Computed values

- Ba₃ZrS₅(110) surface in P4/mmm, tetragonal: r2SCAN+rVV10 surface energy 0.5 J/m2
- Cr₃Tc₂C₄(011̄2) surface in R3m, rhombohedral, nonmagnetic calculation: r2SCAN surface energy 2.9 J/m2
- Mg2GaSbTe2 in P3m1, (01-14) surface: r2SCAN+rVV10 surface energy 0.5 J/m2
- Hf₂Ni(103) surface in I4/mcm, tetragonal, nonmagnetic calculation: r2SCAN surface energy 2.3 J/m2
- TlYSe₂(0001) surface in R3̄m, rhombohedral: r2SCAN+rVV10 surface energy 0.3 J/m2
- Sr₆CBi₂(100) surface in Fm3̄m, cubic: r2SCAN surface energy 0.5 J/m2
- CsVN2 in Cmce, (010) surface: r2SCAN surface energy 0.1 J/m2
- KBaCu₂Sb₂(100) surface in Pnnm, orthorhombic: r2SCAN+rVV10 surface energy 0.7 J/m2
- LuScH₂O₂(112) surface in P4̄m2, tetragonal: r2SCAN surface energy 1.1 J/m2
- antifluorite magnesium silicide(331) surface: r2SCAN surface energy 0.8 J/m2
- Pt2GeP2S in Pca21, (110) surface: r2SCAN surface energy 1.6 J/m2
- TiO2 in P42/nmc, (102) surface: r2SCAN surface energy 0.6 J/m2; vs observed: TiO2 (rutile, P42/mnm): mean surface energy 2.2 J/m² (surface enthalpy)